Simulation summary

Si(110):Cl, reaction AsH3(g) + Cl* → AsH2* + HCl(g) (exchange with a surface group; the two bonds swap partners) at a surface Si atom, slab area 1.25 nm² per cell by r²SCAN+rVV10 (remark: includes the strain of a crowded layer) → TS bond length of the new As-Si bond 2.49 Å, TS bond length of the new H-Cl bond 1.35 Å, TS bond length of the scissile As-H bond 2.00 Å, TS bond length of the scissile Si-Cl bond 2.92 Å
reaction Zn(Me-amd)* → Zn* + Me-amd* on Ni(111), Me-amd: N,N'-dimethylacetamidinate by rev-vdW-DF2 (remark: this method missed its lab check) → intrinsic activation energy of the surface step, from the adsorbed reactant 0.16 eV
NH₃(ad) → NH₂(ad) + H(ad) on Cp/Rh(111) (Cp precoverage 1.9 × 10¹⁴ cm⁻²), cell cross-section 1.57 nm^2 by rev-vdW-DF2 (remark: not checked against measurements) → energy change of the surface reaction, each species adsorbed on its own 0.08 eV
amorphous Ga₂O₃ (a-Ga₂O₃), Ga atom (bonded to 4 O; to 5 O without the defect; 2.23 Å from the defect) at an O vacancy holding one H (charge +1; as H on metal; the missing O was bonded to 4 Ga; nearest metals Ga at 1.8 Å, Ga at 2.1 Å, Ga at 2.2 Å, Ga at 2.3 Å and Ga at 3.4 Å) by LAK on r²SCAN geometries (remark: such values missed their lab check; a learned potential made the glass) → ⁷¹Ga quadrupole coupling C_Q (eQV_zz/h) -16.9 MHz
gas-phase dissociative ionization e⁻ + MeN=CH2 → H2CN⁺ (rearranged) + CH3 + 2 e⁻, parent molecule: N-methylmethanimine by ωB97M-V//ωB97X-D3(BJ) → thermodynamic energy threshold E_thr at 0 K 10.46 eV
AlRe₂ (I4/mmm), V_Re–V_Al complex by GGA-PBEsol (remark: the same calculation in r2SCAN missed its lab check on diffusion in compounds; a lower path may exist) → basal-plane migration energy 2.15 eV, basal-plane diffusion activation energy Q, E_f + Em, stoichiometric composition at 300 °C 7.77 eV, migration barrier along c 4.49 eV, activation energy for diffusion along c (formation + migration), stoichiometric crystal at 300 °C 10.11 eV, Em (∥ c) from the lowest metastable minimum on the path 4.34 eV
hcp Ru(0001) / δ-Ni2Si(010) junction, stack order bottom → top, 11:2 coincidence-lattice match, strained by at most 1.8%, twist angle 1° between consecutive crystals' close-packed rows by RPBE (remark: the same calculation in r2SCAN missed its lab check; an idealized interface) → Ru/Ni₂Si work of adhesion, Ru lower and Ni₂Si upper 3.52 J/m2
aqueous cleavage of the As-O bond of As(OH)2-OAs(OH)2 (a cluster model of the native oxide of a III-V compound of As) by HF2⁻, adduct-free direct pathway, 1 M etchant, 3 added explicit waters by PBE0-D3(BJ)/SMD//B3LYP-D4 (remark: this method missed its lab check) → Gibbs free energy barrier at 25 °C (largest rise from the reactants or any preceding minimum) 59.4 kJ mol⁻¹, log10 k (Eyring, per bond, k in s⁻¹, 25 °C, 1 M etchant) 2.4
CSi (P6₃mc), Si-site Ni impurity at the basal 30° Shockley partial dislocation with C core, 4H polytype, Burgers vector 1/3⟨1-100⟩, line along ⟨11-20⟩, glide plane (0001), core structure: glide set, with its core atoms paired along the line, one defect per 12.3 Å of line by r2SCAN meta-GGA (remark: not checked against measurements) → Fermi level above the bulk VBM at which the defect at the core changes between charge states 0 and -1 1.05 eV, charge transition level ε(+1/0) in the bulk, relative to the VBM 0.33 eV, charge transition level ε(0/-1) in the bulk, relative to the VBM 0.77 eV, charge transition level ε(-1/-2) in the bulk, relative to the VBM 2.13 eV
a-SiO₂ substrate with 4.1 OH per nm² after the Ru(PhEt)(Et-chd) precursor has reacted with a surface O-H group to give bound O-Ru(PhEt)(Et-chd·H), reaction Ru(PhEt)(Et-chd·H)* + H2 → Ru(Et-chd·H)(H2)* + PhEt, A = 1.45 nm², P = 10 Pa by transition-state theory on r²SCAN+rVV10 (remark: not checked against measurements; a lower path may exist; from a constrained structure, not a true saddle; one patch of a glass that a learned potential made; the precursor's own reaction is doubtful; the slab has a lower form; with estimated vibrations) → log10 of net reaction events per site per second at 150 °C, disregarding competing reactions -20.5, log10 of net reaction events per site per second at 250 °C, disregarding competing reactions -15.9, log10 of net reaction events per site per second at 350 °C, disregarding competing reactions -12.8, log10 of net reaction events per site per second at 450 °C, disregarding competing reactions -10.6
Nb (Im3̄m), substitutional Co (CoNb) by r2SCAN meta-GGA → Co Bader charge -0.89 e, Co magnetic moment 1.45 μ_B, relaxation volume -7.0 Å^3, d_min(Co-Nb) 2.79 Å
bare TiN(100) surface, Si atom (in C3H9Si; bonded to 3 C, and to N of the surface) of the adsorbed product of the step SiMe3(NMe2) → SiMe3* + NMe2*, surface coverage 0.86 nm⁻² by r²SCAN ΔSCF on r²SCAN+rVV10 geometries (remark: not checked against measurements; the product may have lower forms; the hole is probably overscreened in this small cell) → core-level Si 2p3/2 binding-energy shift (relative to Si bonded to N and 3 C in gaseous SiMe3(NMe2), after adding the adsorbate-free surface's work function) -1.46 eV, final-state (screening) part of the Si 2p3/2 shift (relative to Si bonded to N and 3 C in gaseous SiMe3(NMe2), after adding the adsorbate-free surface's work function) -2.11 eV